{"compound": "Li + O system (two neutral atoms in free space)", "system": "lowest-energy state found, with respect to the isolated atoms", "method": "scalar-relativistic LDA", "remark": "not checked against measurements", "pair interaction energy at an interatomic distance of 0.6 Å [eV]": 38.18, "pair interaction energy at an interatomic distance of 0.7 Å [eV]": 24.42, "pair interaction energy at an interatomic distance of 0.8 Å [eV]": 14.75, "pair interaction energy at an interatomic distance of 0.9 Å [eV]": 7.611, "pair interaction energy at an interatomic distance of 1 Å [eV]": 2.779, "pair interaction energy at an interatomic distance of 1.1 Å [eV]": -0.296}
{"compound": "an isolated pair of neutral Te and Ba atoms", "system": "lowest electronic state found, relative to the separate atoms", "method": "scalar-relativistic MP2", "remark": "not checked against measurements", "pair interaction energy at an interatomic distance of 1.6 Å [eV]": 40.07, "pair interaction energy at an interatomic distance of 1.8 Å [eV]": 19.41, "pair interaction energy at an interatomic distance of 2 Å [eV]": 8.237, "pair interaction energy at an interatomic distance of 2.2 Å [eV]": 1.993, "pair interaction energy at an interatomic distance of 2.4 Å [eV]": -1.213, "pair interaction energy at an interatomic distance of 2.6 Å [eV]": -2.704}
{"compound": "Ar + Se system (two neutral atoms in free space)", "system": "lowest-energy state found, with respect to the isolated atoms", "method": "scalar-relativistic r2SCAN", "remark": "not checked against measurements", "pair interaction energy at an interatomic distance of 3 Å [eV]": 0.095, "pair interaction energy at an interatomic distance of 3.25 Å [eV]": 0.022}
{"compound": "an isolated pair of neutral K and Ga atoms", "system": "lowest electronic state found, relative to the separate atoms", "method": "scalar-relativistic PBE0", "remark": "not checked against measurements", "pair interaction energy at an interatomic distance of 1.8 Å [eV]": 5.276, "pair interaction energy at an interatomic distance of 2 Å [eV]": 2.661, "pair interaction energy at an interatomic distance of 2.2 Å [eV]": 1.227, "pair interaction energy at an interatomic distance of 2.4 Å [eV]": 0.454, "pair interaction energy at an interatomic distance of 2.6 Å [eV]": 0.067, "pair interaction energy at an interatomic distance of 2.8 Å [eV]": -0.312}
{"compound": "Ni + Ga system (two neutral atoms in free space)", "system": "lowest-energy state found, with respect to the isolated atoms", "method": "scalar-relativistic ωB97M-V", "remark": "not checked against measurements", "pair interaction energy at an interatomic distance of 2 Å [eV]": -1.314}
{"compound": "H + Ni system (two neutral atoms in free space)", "system": "lowest-energy state found, with respect to the isolated atoms", "method": "scalar-relativistic CCSD(T)", "remark": "not checked against measurements", "pair interaction energy at an interatomic distance of 0.05 Å [eV]": 5570.4, "pair interaction energy at an interatomic distance of 0.07 Å [eV]": 3514.2, "pair interaction energy at an interatomic distance of 0.1 Å [eV]": 2073.7, "pair interaction energy at an interatomic distance of 0.125 Å [eV]": 1459.4, "pair interaction energy at an interatomic distance of 0.15 Å [eV]": 1077.9, "pair interaction energy at an interatomic distance of 0.2 Å [eV]": 636.4}
{"compound": "Ge + Hf system (two neutral atoms in free space)", "system": "lowest-energy state found, with respect to the isolated atoms", "method": "scalar-relativistic CCSD(T)", "remark": "not checked against measurements; lacks spin-orbit coupling, which matters here; less sure, as one determinant describes the pair poorly", "pair interaction energy at an interatomic distance of 1.6 Å [eV]": 10.99, "pair interaction energy at an interatomic distance of 2 Å [eV]": -0.762}
{"compound": "As + Mo system (two neutral atoms in free space)", "system": "lowest-energy state found, with respect to the isolated atoms", "method": "scalar-relativistic Hartree-Fock", "remark": "not checked against measurements", "pair interaction energy at an interatomic distance of 1.3 Å [eV]": 48.68, "pair interaction energy at an interatomic distance of 1.4 Å [eV]": 32.25, "pair interaction energy at an interatomic distance of 1.5 Å [eV]": 21.09, "pair interaction energy at an interatomic distance of 1.6 Å [eV]": 13.75, "pair interaction energy at an interatomic distance of 1.8 Å [eV]": 5.696, "pair interaction energy at an interatomic distance of 2 Å [eV]": 2.065}
{"compound": "C + Lu system (two neutral atoms in free space)", "system": "lowest-energy state found, with respect to the isolated atoms", "method": "scalar-relativistic Hartree-Fock", "remark": "not checked against measurements", "pair interaction energy at an interatomic distance of 0.2 Å [eV]": 6865.2, "pair interaction energy at an interatomic distance of 0.25 Å [eV]": 4159.6, "pair interaction energy at an interatomic distance of 0.3 Å [eV]": 2704.6, "pair interaction energy at an interatomic distance of 0.35 Å [eV]": 1827.2, "pair interaction energy at an interatomic distance of 0.4 Å [eV]": 1263.7, "pair interaction energy at an interatomic distance of 0.45 Å [eV]": 895.2}
{"compound": "Cd + La system (two neutral atoms in free space)", "system": "lowest-energy state found, with respect to the isolated atoms", "method": "scalar-relativistic PBE0", "remark": "not checked against measurements", "pair interaction energy at an interatomic distance of 2.4 Å [eV]": 1.231, "pair interaction energy at an interatomic distance of 2.6 Å [eV]": 0.269, "pair interaction energy at an interatomic distance of 2.8 Å [eV]": -0.182, "pair interaction energy at an interatomic distance of 3 Å [eV]": -0.356}
{"compound": "an isolated pair of neutral P and Sb atoms", "system": "lowest electronic state found, relative to the separate atoms", "method": "scalar-relativistic LDA", "remark": "not checked against measurements", "pair interaction energy at an interatomic distance of 0.7 Å [eV]": 501.8, "pair interaction energy at an interatomic distance of 0.8 Å [eV]": 303.5, "pair interaction energy at an interatomic distance of 0.9 Å [eV]": 189.1, "pair interaction energy at an interatomic distance of 1 Å [eV]": 121.9, "pair interaction energy at an interatomic distance of 1.1 Å [eV]": 80.36, "pair interaction energy at an interatomic distance of 1.2 Å [eV]": 53.20}
{"compound": "Cl + Sc system (two neutral atoms in free space)", "system": "lowest-energy state found, with respect to the isolated atoms", "method": "scalar-relativistic MP2", "remark": "not checked against measurements", "pair interaction energy at an interatomic distance of 1 Å [eV]": 78.11, "pair interaction energy at an interatomic distance of 1.1 Å [eV]": 51.88, "pair interaction energy at an interatomic distance of 1.2 Å [eV]": 35.00, "pair interaction energy at an interatomic distance of 1.3 Å [eV]": 22.14, "pair interaction energy at an interatomic distance of 1.4 Å [eV]": 13.25, "pair interaction energy at an interatomic distance of 1.5 Å [eV]": 7.023}
{"compound": "an isolated pair of neutral B and O atoms", "system": "lowest electronic state found, relative to the separate atoms", "method": "scalar-relativistic r2SCAN", "remark": "not checked against measurements", "pair interaction energy at an interatomic distance of 0.6 Å [eV]": 67.11, "pair interaction energy at an interatomic distance of 0.7 Å [eV]": 30.40, "pair interaction energy at an interatomic distance of 0.8 Å [eV]": 10.16, "pair interaction energy at an interatomic distance of 0.9 Å [eV]": -0.561, "pair interaction energy at an interatomic distance of 1 Å [eV]": -5.879}
{"compound": "S + Kr system (two neutral atoms in free space)", "system": "lowest-energy state found, with respect to the isolated atoms", "method": "scalar-relativistic PBE0", "remark": "not checked against measurements", "pair interaction energy at an interatomic distance of 1.1 Å [eV]": 77.50, "pair interaction energy at an interatomic distance of 1.2 Å [eV]": 50.69, "pair interaction energy at an interatomic distance of 1.3 Å [eV]": 32.87, "pair interaction energy at an interatomic distance of 1.4 Å [eV]": 21.17, "pair interaction energy at an interatomic distance of 1.5 Å [eV]": 13.58, "pair interaction energy at an interatomic distance of 1.6 Å [eV]": 8.681}
{"compound": "an isolated pair of neutral Sc and Pt atoms", "system": "lowest electronic state found, relative to the separate atoms", "method": "scalar-relativistic CCSD(T)", "remark": "not checked against measurements; lacks spin-orbit coupling, which matters here", "pair interaction energy at an interatomic distance of 1 Å [eV]": 143.6, "pair interaction energy at an interatomic distance of 1.1 Å [eV]": 87.78, "pair interaction energy at an interatomic distance of 1.2 Å [eV]": 53.13, "pair interaction energy at an interatomic distance of 1.3 Å [eV]": 31.37, "pair interaction energy at an interatomic distance of 1.4 Å [eV]": 17.48, "pair interaction energy at an interatomic distance of 1.5 Å [eV]": 8.686}
{"compound": "Ar + Nb system (two neutral atoms in free space)", "system": "lowest-energy state found, with respect to the isolated atoms", "method": "scalar-relativistic ωB97M-V", "remark": "not checked against measurements", "pair interaction energy at an interatomic distance of 2 Å [eV]": 2.465, "pair interaction energy at an interatomic distance of 2.2 Å [eV]": 0.952, "pair interaction energy at an interatomic distance of 2.4 Å [eV]": 0.337, "pair interaction energy at an interatomic distance of 2.6 Å [eV]": 0.117, "pair interaction energy at an interatomic distance of 2.8 Å [eV]": 0.052}
{"compound": "Sc + Kr system (two neutral atoms in free space)", "system": "lowest-energy state found, with respect to the isolated atoms", "method": "scalar-relativistic MP2", "remark": "not checked against measurements", "pair interaction energy at an interatomic distance of 1.5 Å [eV]": 22.06, "pair interaction energy at an interatomic distance of 1.6 Å [eV]": 15.69, "pair interaction energy at an interatomic distance of 1.8 Å [eV]": 7.839, "pair interaction energy at an interatomic distance of 2 Å [eV]": 3.908, "pair interaction energy at an interatomic distance of 2.2 Å [eV]": 1.978, "pair interaction energy at an interatomic distance of 2.4 Å [eV]": 1.054}
{"compound": "K + Mn system (two neutral atoms in free space)", "system": "lowest-energy state found, with respect to the isolated atoms", "method": "scalar-relativistic MP2", "remark": "not checked against measurements; less sure, as one determinant describes the pair poorly", "pair interaction energy at an interatomic distance of 2 Å [eV]": 3.779, "pair interaction energy at an interatomic distance of 2.2 Å [eV]": 2.725}
{"compound": "Cr + Lu system (two neutral atoms in free space)", "system": "lowest-energy state found, with respect to the isolated atoms", "method": "scalar-relativistic MP2", "remark": "not checked against measurements; less sure, as one determinant describes the pair poorly; far from CCSD(T), as second order isn't enough", "pair interaction energy at an interatomic distance of 1.4 Å [eV]": 13.44, "pair interaction energy at an interatomic distance of 1.6 Å [eV]": 3.268}
{"compound": "Br + Y system (two neutral atoms in free space)", "system": "lowest-energy state found, with respect to the isolated atoms", "method": "scalar-relativistic PBE0", "remark": "not checked against measurements", "pair interaction energy at an interatomic distance of 2.2 Å [eV]": -3.657}
{"compound": "Zn + Hg system (two neutral atoms in free space)", "system": "lowest-energy state found, with respect to the isolated atoms", "method": "scalar-relativistic ωB97M-V", "remark": "not checked against measurements", "pair interaction energy at an interatomic distance of 1.4 Å [eV]": 35.23, "pair interaction energy at an interatomic distance of 1.5 Å [eV]": 23.13, "pair interaction energy at an interatomic distance of 1.6 Å [eV]": 15.27, "pair interaction energy at an interatomic distance of 1.8 Å [eV]": 6.746, "pair interaction energy at an interatomic distance of 2 Å [eV]": 3.027, "pair interaction energy at an interatomic distance of 2.2 Å [eV]": 1.374}
{"compound": "H + Mo system (two neutral atoms in free space)", "system": "lowest-energy state found, with respect to the isolated atoms", "method": "scalar-relativistic CCSD(T)", "remark": "not checked against measurements", "pair interaction energy at an interatomic distance of 1.3 Å [eV]": -0.590, "pair interaction energy at an interatomic distance of 1.4 Å [eV]": -1.538}
{"compound": "Al + Hg system (two neutral atoms in free space)", "system": "lowest-energy state found, with respect to the isolated atoms", "method": "scalar-relativistic LDA", "remark": "not checked against measurements", "pair interaction energy at an interatomic distance of 0.25 Å [eV]": 9743.1, "pair interaction energy at an interatomic distance of 0.3 Å [eV]": 6248.2, "pair interaction energy at an interatomic distance of 0.35 Å [eV]": 4211.4, "pair interaction energy at an interatomic distance of 0.4 Å [eV]": 2940.8, "pair interaction energy at an interatomic distance of 0.45 Å [eV]": 2098.5, "pair interaction energy at an interatomic distance of 0.5 Å [eV]": 1523.3}
{"compound": "Ge + Zr system (two neutral atoms in free space)", "system": "lowest-energy state found, with respect to the isolated atoms", "method": "scalar-relativistic MP2", "remark": "not checked against measurements; less sure, as one determinant describes the pair poorly", "pair interaction energy at an interatomic distance of 1.4 Å [eV]": 26.27}